Computed values

We ran r2SCAN meta-GGA on cubic ScCuAuZn in F-43m, #216 and found that its unscreened plasma energy of free electrons is 5.85 eV, its lowest plasmon is 13.07 eV, its plasmonic quality −ε1/ε2 at 633 nm is 1.5, its sunlight absorbed by an opaque piece is 33 %, its daylight through a 10 nm film is 52 % and its mean interband ε2 from 800 to 2500 nm is 35.